DFT results

Calculations on cubic Al1 Fe1 Mn1 Nb1 (110) (space group F-43m, no. 216) (10.4 Å film) with r²SCAN yield a net spin moment of 1.00 μB per atom. Calculations on monoclinic Al1 Co8 In5 Mn2 (space group P2/m, no. 10) with HSE yield a net spin moment of 1.26 μB per atom. With HISS, we obtain for monoclinic Co2 Ni8 Pt1 (space group C2/m, no. 12) (remark: doubtful: the cells may be in different spin or electronic states, so their differences needn't come from the stated change) a net spin moment of 1.04 μB per atom. Calculations on rhombohedral Cr1 Na1 Se2 (11-20) (space group R3m, no. 160) (3.7 Å film) with r2SCAN+rVV10 yield a net spin moment of 0.75 μB per atom.